{"formula": "an extra Ru atom in amorphous TaB2", "case": "relaxed from the largest voids, mean over sites", "xc": "DFT-r2SCAN", "remark": "a learned potential made the glass", "Ru Bader charge at the local minimum [e]": -0.32, "volume of the Bader basin of Ru at its resting site [Å^3]": 13.9, "magnetic moment of Ru at rest [μ_B]": 0.0, "minimum interatomic distance to Ru at its resting site [Å]": 2.08}
{"formula": "adsorbate-free Ru(0001)", "case": "surface Ru atom (bonded to 9 Ru, and to B and Cl of the adsorbate; 0.1 Å above the adsorbate-free surface's top heavy atom; one of 3 alike) beside the adsorbed product of the step BCl3 → BCl2* + Cl*, coverage 0.99 per nm²", "xc": "r²SCAN on r²SCAN+rVV10 geometries", "remark": "the product may have lower forms", "net Bader charge of the ruthenium atom in the ground state [e]": 0.06, "Bader charge of Ru with the core hole (hole charge included) [e]": -0.23}
{"formula": "an extra Ru atom in amorphous Zr2Al2O7", "case": "charge +2, mean over cells", "xc": "DFT-r2SCAN", "remark": "a learned potential made the glass", "Q_Bader(Ru) at the initial minimum of the migration path [e]": 1.05, "net spin moment at the start of migration [μ_B]": 0, "nearest-neighbor distance of Ru in the initial state of migration [Å]": 2.04, "deformation energy of the glass, initial site of the hop [eV]": 1.98}
{"formula": "Ru_i in amorphous InGaZnO₄", "case": "charge +4, mean over cells", "xc": "DFT-r2SCAN", "remark": "a learned potential made the glass", "Q_Bader(Ru) at the initial minimum of the migration path [e]": 1.84, "net spin moment at the start of migration [μ_B]": 2, "nearest-neighbor distance of Ru in the initial state of migration [Å]": 1.87, "deformation energy of the glass, initial site of the hop [eV]": 7.50}
{"formula": "Ru_i in amorphous Zr₄₁Si₁₁N₄₈", "case": "relaxed from the largest voids, mean over sites", "xc": "DFT-r2SCAN", "remark": "a learned potential made the glass", "Ru Bader charge at the local minimum [e]": -0.77, "volume of the Bader basin of Ru at its resting site [Å^3]": 21.2, "magnetic moment of Ru at rest [μ_B]": 0.0, "minimum interatomic distance to Ru at its resting site [Å]": 2.13}
{"formula": "Cu", "sg": "Fm-3m", "case": "Ru on Cu's site at the coherent twin boundary on (111)", "xc": "DFT-r2SCAN", "Bader charge of Ru at the site nearest the fault plane [e]": -0.24, "nearest-neighbour distance of Ru at the site closest to the fault plane [Å]": 2.554, "QTAIM charge of Ru at a site remote from the fault [e]": -0.24, "Ru nearest-neighbour distance far from the fault plane [Å]": 2.556, "V_rel (far from the fault) [Å^3]": 3.0}
{"formula": "Ru_Ta in a-Ru₃₇Ta₃₇N₂₆", "case": "mean over sites", "xc": "DFT-r2SCAN", "remark": "a learned potential made the glass", "Bader charge on the Ru atom [e]": 0.27, "Ru Bader volume [Å^3]": 15.9, "magnetic moment of the ruthenium atom, m(Ru) [μ_B]": 0.0, "distance between Ru and the closest atom [Å]": 2.04}
{"formula": "bare (110) face of RuAl", "case": "surface Ru atom (bonded to 2 H, 6 Al and 4 Ru; 0.1 Å above the adsorbate-free surface's top heavy atom) beside intact adsorbed H2, coverage 1.00 per nm²", "xc": "r²SCAN on r²SCAN+rVV10 geometries", "remark": "partly dissociated, with a bond stretched by over 18%", "net Bader charge of the ruthenium atom in the ground state [e]": -1.65, "Bader charge of Ru with the core hole (hole charge included) [e]": -1.55}
{"formula": "Ta", "sg": "P4₂/mnm, no. 136", "case": "Ru diffusing interstitially", "xc": "DFT-r2SCAN", "QTAIM (Bader) net atomic charge of Ru at the saddle point [e]": -1.56, "m_Ru at the TS [μ_B]": 0.0, "relaxation volume ΔV_rel at the transition state [Å^3]": 20.8, "minimum Ru-Ta distance at the transition state [Å]": 2.38}
{"formula": "Ru_i in amorphous ZrB₂", "case": "relaxed from the largest voids, mean over sites", "xc": "DFT-r2SCAN", "remark": "a learned potential made the glass", "Ru Bader charge at the local minimum [e]": -0.74, "volume of the Bader basin of Ru at its resting site [Å^3]": 17.1, "magnetic moment of Ru at rest [μ_B]": 0.0, "minimum interatomic distance to Ru at its resting site [Å]": 2.10}
{"formula": "Ru_i in amorphous Y₂Si₂O₇", "case": "charge 0, mean over cells", "xc": "DFT-r2SCAN", "remark": "a learned potential made the glass; a saddle is unconfirmed", "Bader charge of Ru at the highest-energy point of the migration path [e]": 0.06, "transition-state total magnetic moment for migration [μ_B]": 0, "nearest-neighbor distance of Ru at the transition state of migration [Å]": 2.04, "deformation energy of the glass at the diffusion transition state [eV]": 1.96}
{"formula": "one Ru atom on free-standing monolayer InSe with one Se vacancy in the upper face", "case": "where it lands from above", "xc": "r²SCAN+rVV10", "Bader charge on the Ru atom [e]": -0.05, "Hirshfeld magnetic moment of Ru [μ_B]": 1.91, "net spin moment [μ_B]": 2, "shortest Ru–In distance d_min [Å]": 2.63, "shortest Ru–Se distance d_min [Å]": 2.84}
{"formula": "Ru_i in amorphous TiO₂", "case": "charge 0, mean over cells", "xc": "DFT-r2SCAN", "remark": "a learned potential made the glass", "Q_Bader(Ru) at the initial minimum of the migration path [e]": 0.66, "net spin moment at the start of migration [μ_B]": 0, "nearest-neighbor distance of Ru in the initial state of migration [Å]": 1.99, "deformation energy of the glass, initial site of the hop [eV]": 1.29}
{"formula": "Ru_i in amorphous ZrO₂", "case": "charge 0, mean over cells' lowest sites", "xc": "DFT-r2SCAN", "remark": "a learned potential made the glass", "Bader charge on the Ru atom [e]": 0.34, "net spin moment [μ_B]": 0}
{"formula": "single Ru adatom on free-standing monolayer h-BN with an H-terminated six-atom ring vacancy (6 rim atoms, one H each)", "case": "where it lands", "xc": "r²SCAN+rVV10", "remark": "the atom pulls one of the sheet's from its place", "Bader charge on the Ru atom [e]": 0.16, "Hirshfeld magnetic moment of Ru [μ_B]": 0.00, "net spin moment [μ_B]": 0, "shortest Ru–H distance d_min [Å]": 1.57, "shortest Ru–B distance d_min [Å]": 2.03, "shortest Ru–N distance d_min [Å]": 2.15}
{"formula": "Ru_i in amorphous Si₃N₄", "case": "charge 0, mean over cells", "xc": "DFT-r2SCAN", "remark": "a learned potential made the glass", "Bader charge of Ru at the highest-energy point of the migration path [e]": -0.23, "transition-state total magnetic moment for migration [μ_B]": 1.5, "nearest-neighbor distance of Ru at the transition state of migration [Å]": 2.00, "deformation energy of the glass at the diffusion transition state [eV]": 3.53}
{"formula": "single Ru atom on suspended 1H-MoS₂ monolayer with a 21.8° 5-7 tilt grain boundary having Mo-Mo bonds", "case": "where it lands", "xc": "r²SCAN+rVV10", "Bader charge on the Ru atom [e]": 0.08, "Hirshfeld magnetic moment of Ru [μ_B]": 0.59, "net spin moment [μ_B]": 0, "shortest Ru–S distance d_min [Å]": 2.37, "shortest Ru–Mo distance d_min [Å]": 2.42}
{"formula": "adsorbate-free Rh(111)", "case": "Ru atom (in C8H10O2Ru; bonded to 6 C, and to Rh of the surface) of the adsorbed product of the step Ru(dmbd)(CO)3 → Ru(dmbd)(CO)2* + CO* (dmbd = 2,3-dimethylbutadiene), coverage 1.01 per nm²", "xc": "r²SCAN on r²SCAN+rVV10 geometries", "remark": "the product may have lower forms", "net Bader charge of the ruthenium atom in the ground state [e]": 0.58, "Bader charge of Ru with the core hole (hole charge included) [e]": 0.21, "adsorbate Bader electron gain in the core-hole state (overstates charge transfer)": 1.00}
{"formula": "H/Si(111) (1 ML, one H on each top Si)", "case": "Ru atom (in H2O4Ru; bonded to 4 O, and to 3 Si of the surface) of reacted RuO4 (split into Ru (on Si), 2 × OH (with H from the slab, on Si) and 2 × O (on Si)), coverage 0.87 per nm²", "xc": "r²SCAN on r²SCAN+rVV10 geometries", "remark": "other products may be lower; less sure, as electrons probably drifted into a level that the hole pulls down", "Bader charge of Ru with the core hole (hole charge included) [e]": 0.30, "adsorbate Bader electron gain in the core-hole state (overstates charge transfer)": 0.70}
{"formula": "extra Ru atom in OSG (SiCOH) with a CH3:Si ratio of 1:3", "case": "charge +2, mean over cells' lowest sites", "xc": "DFT-r2SCAN", "remark": "the glass is a bond-switching model", "Bader charge on the Ru atom [e]": 1.24, "net spin moment [μ_B]": 1.3}
{"formula": "Ru_i in amorphous Ga₂O₃", "case": "charge +2, mean over cells' lowest sites", "xc": "DFT-r2SCAN", "remark": "a learned potential made the glass; charge or spin leaves the guest in some cells; an electronic state is unsure", "Bader charge on the Ru atom [e]": 1.32, "net spin moment [μ_B]": 0}
{"formula": "Ru_i in amorphous LaAlO₃", "case": "charge +2, mean over cells", "xc": "DFT-r2SCAN", "remark": "a learned potential made the glass", "Bader charge of Ru at the highest-energy point of the migration path [e]": 1.00, "transition-state total magnetic moment for migration [μ_B]": 2, "nearest-neighbor distance of Ru at the transition state of migration [Å]": 1.97, "deformation energy of the glass at the diffusion transition state [eV]": 5.38}
{"formula": "an extra Ru atom in amorphous MgSiO3", "case": "charge +1, mean over cells", "xc": "DFT-r2SCAN", "remark": "a learned potential made the glass", "Bader charge of Ru at the highest-energy point of the migration path [e]": 0.69, "transition-state total magnetic moment for migration [μ_B]": 3, "nearest-neighbor distance of Ru at the transition state of migration [Å]": 2.13, "deformation energy of the glass at the diffusion transition state [eV]": 1.42}
{"formula": "Ru interstitial in carbon-doped oxide (SiCOH) with CH3:Si = 2:3", "case": "charge +1, mean over cells", "xc": "DFT-r2SCAN", "remark": "the glass is a bond-switching model", "Q_Bader(Ru) at the initial minimum of the migration path [e]": 0.78, "net spin moment at the start of migration [μ_B]": 3, "nearest-neighbor distance of Ru in the initial state of migration [Å]": 2.24, "deformation energy of the glass, initial site of the hop [eV]": 0.46}